[r²SCAN+rVV10] TiN(111) surface with 1 ML of NH at the lattice positions of the next N layer, tetrakis(tert-butoxo)hafnium adsorbed, surface cell area 1.47 nm²: change in the cell's dipole moment on adsorption (positive if its positive end points outward) = 0.23 e Å, change in work function on adsorption = -0.28 eV, zero-point correction to the adsorption energy = 0.04 eV, harmonic entropy of adsorption (250 °C, 1 bar) = -232 J/(mol K)
[transition-state theory on optB88-vdW//r²SCAN+rVV10] amorphous Al2O3 with 7.2 OH per nm², carrying the product of O-H* + MoCp2H2 → O-MoH2(C5H5)* + CpH, H2 adsorbed, surface cell area 1.11 nm² (remark: not checked against measurements; one patch of a glass that a learned potential made; the slab has a lower form): Arrhenius activation energy of molecular desorption (250 °C) = 0.04 eV, log10 of the rate constant of molecular desorption in s⁻¹ (150 °C) = 12.3, log10 of the rate constant of molecular desorption in s⁻¹ (250 °C) = 12.4, log10 of the rate constant of molecular desorption in s⁻¹ (350 °C) = 12.4, log10 of the rate constant of molecular desorption in s⁻¹ (450 °C) = 12.5
[transition-state theory on rev-vdW-DF2//r²SCAN+rVV10] bare cubic TaN(100), distorted, reaction [C4H12NSi]* + Ta(NMe2)5 → NMe2* + [C4H12NSi]Ta(NMe2)4* (Ta(NMe2)5 = pentakis(dimethylamido)tantalum) at a full inhibitor layer of bis(dimethylamino)dimethylsilane (bound by SiMe2(NMe2)2 → SiC4H12N* + C2H6N*; 1.3 per nm²), 10 Pa gas pressure, 1.54 nm² cell (remark: not checked against measurements; from a constrained structure, not a true saddle; its electronic state is in doubt; the ideal slab's distortion is peculiar to this cell; with estimated vibrations): log10 of the rate constant of the reaction from the adsorbed state in s⁻¹ (250 °C) = -44.7
[transition-state theory on r²SCAN+rVV10] pristine W(110), (tert-butylimido)tris(dimethylamido)tantalum adsorbed on a full inhibitor layer of aniline (bound by aniline → C6H6N* + ½ H2; 2.7 per nm²), surface cell area 1.48 nm² (remark: not checked against measurements; with estimated vibrations): Arrhenius activation energy of molecular desorption (250 °C) = 0.91 eV, log10 of the prefactor of molecular desorption in s⁻¹ (250 °C) = 19.8, log10 of the rate constant of molecular desorption in s⁻¹ (150 °C) = 8.9, log10 of the rate constant of molecular desorption in s⁻¹ (250 °C) = 11.0, log10 of the rate constant of molecular desorption in s⁻¹ (350 °C) = 12.4
[transition-state theory on rev-vdW-DF2//r²SCAN+rVV10] amorphous Si3N4 with surface densities of 4.3 NH2 and 4.3 NH per nm², bis(acetylacetonato)dicarbonylruthenium adsorbed, surface cell area 2.33 nm² (remark: not checked against measurements; one patch of a glass that a learned potential made; the slab has a lower form): Arrhenius activation energy of molecular desorption (250 °C) = 0.76 eV, log10 of the rate constant of molecular desorption in s⁻¹ (150 °C) = 10.5, log10 of the rate constant of molecular desorption in s⁻¹ (250 °C) = 12.3
[r²SCAN+rVV10] a-SiO2 (4.1 OH/nm²), reaction O-[C3H9Si]* + NiCp2 → O-Ni(C5H5)* + [C3H9Si]C5H5 (NiCp2 = bis(cyclopentadienyl)nickel) at a full inhibitor layer of (dimethylamino)trimethylsilane (bound by SiMe3(NMe2) + H* → SiC3H9* + C2H7N; 2.8 per nm²), less one molecule per cell,, surface cell area 1.45 nm² (remark: not checked against measurements; includes a rearrangement of the surface; one patch of a glass that a learned potential made; the slab has a lower form): reaction energy (from the separated reactants to the separated products) = 1.85 eV
[transition-state theory on HSE06-D3(BJ)//r²SCAN+rVV10] Si0.5Ge0.5(100) with OH on each dimer's Si and H on its Ge, on alternate sides of the row, reaction O-H* + Ru(EtCp)2 → O-Ru(EtCp)* + EtCpH (Ru(EtCp)2 = bis(ethylcyclopentadienyl)ruthenium), 10 Pa gas pressure, 1.22 nm² cell (remark: r2SCAN+rVV10 missed its lab check on sticking probabilities; one random arrangement of the alloy): Arrhenius activation energy of the reaction from the adsorbed state (250 °C) = 2.20 eV, log10 of the rate constant of the reaction from the adsorbed state in s⁻¹ (250 °C) = -9.7, log10 of the reverse rate constant in s⁻¹ (250 °C) = 7.2, log10 of the reaction probability per collision (250 °C) = -17.9
[rev-vdW-DF2//r²SCAN+rVV10] bare Cu(111), reaction Mo(C6H6)2 → C12H11Mo* + H* (by C-H scission), 0.88 nm² cell (remark: not checked against measurements; a structure isn't fully relaxed): reaction energy (from the separated reactants to the adsorbed products, with the surface annealed) = -0.81 eV